Simulation summary

Formula, Space group, System, Theory, Remark, Specific surface energy [J/m2]
tetragonal In2Se5(100), #87, film 7.3 angstroms in thickness, BLYP+D3, doubtful: it includes the strain energy of another functional's geometry, 0.40
tetragonal Sc5PdGa4(110), #123, film 9.4 angstroms in thickness, WC, doubtful: it includes the strain energy of another functional's geometry, 1.42
tetragonal Ta4CoP(101), #124, film 5.7 angstroms in thickness, PBEsol, -, 2.82
Zr5TiZn4, P4/mmm, "(110) surface, 4.6 Å film", r2SCAN, -, 1.72
MnZnF4, P21/c, "(010) surface, 7.2 Å film", PBEsol, not the ground state, 0.50
V5Cr, Cmmm, "(100) surface, 10.4 Å film", LDA, doubtful: it includes the strain energy of another functional's geometry, 2.97
cubic Cu3Sn(111), #221, film 6.6 angstroms in thickness, rMS-RPBEl, doubtful: it includes the strain energy of another functional's geometry, 0.75
trigonal InAlPSb(11-20), #156, film 8.5 angstroms in thickness, PET-OMAD-S (machine-learned potential), -, 0.46